Calculated properties

crystal	symmetry	case	functional	remark	energy of substitution [eV]
Zr₄S₅SeTe₂	Pm	N-for-S substitution (site 5 of 5), 1 of 15 replaced	PET-OMAD-S (machine-learned potential)	doubtful: it includes the strain energy of another functional's geometry	0.6
1T-TiS2	P-3m1	Sn substituting for Ti, 1 in 9	rVV10	-	3.5